Simulation summary

ordered Si0.25Ge0.75O2 (P3m1, no. 156) was studied in SevenNet-l3i5 (machine-learned potential), where its heat of formation equals -1.8 eV per atom.

Within BLYP+D3, wurtzite GaP (P6_3mc, no. 186) is found to have a shear modulus (VRH average) of 51.34 GPa, a Young's modulus E in the Hill approximation of 124.3 GPa, an elastic modulus C11 of 142.7 GPa, an elastic modulus C12 of 40.43 GPa and an elastic modulus C13 of 24.18 GPa. Experiment gives GaP (F-43m) a shear modulus of 56.5 GPa and a Young's modulus of 140 GPa.

AgGaSeTe (Cm, no. 8) (-2.4% uniaxial strain along [001], other dimensions held) was studied in GGA-PBEsol, where its DOS within ~0.2 eV of E_F equals 0.419 states/eV per atom, its avg. Fermi velocity v_F equals 7.026 10⁵ m/s, its E_strained − E_unstrained equals 3.273 meV atom⁻¹ and its σ (uniaxial, tension positive) equals -1.755 GPa.

Within SevenNet-0 (machine-learned potential), GeO8Si2Zr (C2, no. 5) (-1.5% biaxial strain in the (100) plane) is found to have a V/N of 18 Å³ per atom.

Mg5O6Zn (C2/m, no. 12) (+4.5% shear strain between [001] and [010]) was studied in GGA-PBE (remark: doubtful), where its hole conductivity effective mass (directional harmonic mean) equals 1.748 m0.

ordered CdS0.5Se0.5 (P3m1, no. 156) (P3m1 order with 17% unlike pairs) was studied in GGA-PBE (remark: doubtful: it includes the strain energy of another functional's geometry), where its total energy with respect to the P3m1 configuration with 33% unlike-atom pairs equals -0.437 meV atom⁻¹.

Mo2P4TaW (Pmm2, no. 25) (-0.8% biaxial strain in the (001) plane) was studied in RPBE, where its DOS within ~0.2 eV of E_F equals 0.384 states/eV per atom, its E_strained − E_unstrained equals 2.595 meV atom⁻¹ and its mean in-plane stress σ_∥ (positive = tensile) equals -3.470 GPa.

Al3AsP2 (P3m1, no. 156) was studied in GFN1-xTB (tight binding), where its shear modulus (VRH average) equals 34.44 GPa, its Young's modulus E in the Hill approximation equals 88.65 GPa, its elastic modulus C11 equals 123.4 GPa, its elastic modulus C12 equals 46.51 GPa, its elastic modulus C13 equals 38.41 GPa and its elastic modulus C33 equals 131.3 GPa.